First-principles data

At the PET-OMAD-S (machine-learned potential) level, a neutral aluminum-site vacancy (2-fold site) in SrAg₂Al₅ (space group Immm) (32-atom cell, from the pure elements) shows a defect formation enthalpy ΔH_f of 0.81 eV.
According to rev-vdW-DF2, a neutral Se vacancy (site 4 of 6) in BiSb5Se6Te3 (space group P1) (30-atom cell, from the pure elements) (remark: doubtful: it includes the strain energy of another functional's geometry) has a defect formation enthalpy ΔH_f of 1.51 eV.
According to r²SCAN, a neutral Al-on-Ga antisite in Hf2GaAl3 (space group R-3m) (24-atom cell, from the pure elements) has a defect formation enthalpy ΔH_f of 0.01 eV.
According to HSE, a neutral carbon-site vacancy (site 2 of 2) in Y₃MoC₃ (space group Cmcm) (28-atom cell, from the pure elements) (remark: doubtful: it includes the strain energy of another functional's geometry) has a defect formation enthalpy ΔH_f of 1.60 eV.
At the r²SCAN level, a neutral gold-on-potassium antisite defect (site 3 of 3) in RbK₃Au₂P₂ (space group Pm) (32-atom cell, from the pure elements) shows a defect formation enthalpy ΔH_f of 1.26 eV.
According to PET-OMAD-S (machine-learned potential), a neutral C interstitial in CaRu2P2 (space group I4/mmm) (25-atom cell, from the pure elements) has a defect formation enthalpy ΔH_f of 1.96 eV.
At the r²SCAN+D3(BJ)-ATM level, neutral oxygen at an interstitial site in Ti₃CS (space group Cmcm) (30-atom cell, from the pure elements) shows a defect formation enthalpy ΔH_f of -3.28 eV.
At the HSE level, a neutral bismuth-site vacancy in Sc₂Zr₂BiAs (space group I4mm) (30-atom cell, from the pure elements) (remark: doubtful: it includes the strain energy of another functional's geometry) shows a defect formation enthalpy ΔH_f of 3.82 eV.
At the rVV10 level, a neutral hafnium-site vacancy in Hf₂Sn₃S₁₀ (space group P-3m1) (45-atom cell, from the pure elements) shows a defect formation enthalpy ΔH_f of 7.03 eV.
According to HSE, a neutral Au vacancy (4-fold site) in LaAu2Ge2 (space group P4/nmm) (30-atom cell, from the pure elements) (remark: doubtful: it includes the strain energy of another functional's geometry) has a defect formation enthalpy ΔH_f of 1.25 eV.
At the PET-OMat-S (machine-learned potential) level, neutral hydrogen at an interstitial site in MgMnAu₁₄ (space group P4/mmm) (32-atom cell, from the pure elements) shows a defect formation enthalpy ΔH_f of 0.86 eV.
At the DFT-LDA level, a neutral copper-site vacancy (next to 2 Au, 3 Cu and 5 Sn) in AuCu₅Sn₄ (space group P1) (30-atom cell, from the pure elements) (remark: doubtful: it includes the strain energy of another functional's geometry) shows a defect formation enthalpy ΔH_f of -0.23 eV.
At the r²SCAN+D3(BJ)-ATM level, a neutral silver-site vacancy (14-fold site) in Mg₃Ag₄Al (space group R-3m) (32-atom cell, from the pure elements) shows a defect formation enthalpy ΔH_f of 0.84 eV.
At the GAM level, neutral nitrogen at an interstitial site in NbRu₅NiAl₅ (space group I-4m2) (24-atom cell, from the pure elements) (remark: doubtful: it includes the strain energy of another functional's geometry) shows a defect formation enthalpy ΔH_f of 2.95 eV.
According to DFT-LDA, a neutral Cd vacancy (site 6 of 6) in Cd3HgS4 (space group P1) (32-atom cell, from the pure elements) (remark: doubtful: it includes the strain energy of another functional's geometry) has a defect formation enthalpy ΔH_f of 4.18 eV.
At the DFT-LDA level, a neutral Se vacancy in beta-InSe (space group P63/mmc) (32-atom cell, Se-rich) (remark: doubtful: it includes the strain energy of another functional's geometry) shows a defect formation enthalpy ΔH_f of 2.49 eV.